First-principles data

| Compound | Symmetry | Case | Method | Remark | Result |
|---|---|---|---|---|---|
| Si2CGe | R3m | neutral Ge-on-Si antisite (4-fold site), under +0.5% of biaxial strain in the (0001) plane (on the ordered crystal's own axes), 28-atom cell | PBE | - | max. displacement of host atoms 0.071 Å |
| HfTiO4 | P21212 | - | PBEsol | - | a 4.705 Å; lattice parameter b 5.080 Å; c-axis lattice parameter 5.627 Å |
| Ag2Sr(1 1 0) | #74 | t_film = 8.2 Å | AM05 | - | density of states within about 0.2 eV of the Fermi energy 0.470 states/eV per atom |
| cubic SrF2 | Fm-3m | (110) surface, 16.3 Å film | HSE06@PBE | - | theoretical direct band gap 7.452 eV |
| InGa2AsSb2 | P3m1 | Te substituting for Sb (next to 1 Ga and 3 In), 1 in 8 | PBE | - | substitutional energy -0.30 eV |
| ordered Mg0.75Zn0.25O | #10 | - | HSE06 | - | theoretical maximum bandgap in the neighbourhood of the Fermi energy 4.755 eV; theoretical occupied-unoccupied gap 4.755 eV |
| ordered CdTe0.25Se0.75 | #215 | - | optB88-vdW | - | theoretical energy gap 0.31 eV |
| Al2InN5Sc2 | #160 | neutral N_{Sc} (site 1 of 2), 40-atom host supercell | PBE | - | mean radial shift ⟨Δr⟩ of the defect's first neighbours (negative if inward) -0.203 Å; max. displacement of host atoms 0.535 Å |
| C3Ta2Ti | #164 | - | PBE | - | density of states within about 0.2 eV of the Fermi energy 0.312 states/eV per atom |
| ordered InP0.5As0.5 | #166 | - | PBE | - | density of states within about 0.2 eV of the Fermi energy 0.529 states/eV per atom; Fermi-surface average of vF 6.873 10⁵ m/s |
| R8 Si | R-3 | Sb substituting for Si (site 2 of 2), 1 in 32 | PBEsol | doubtful | substitutional energy 0.90 eV |
| FeHfTi2(1 1 0) | #123 | t_film = 8.4 Å | PBE | doubtful | density of states within about 0.2 eV of the Fermi energy 1.011 states/eV per atom |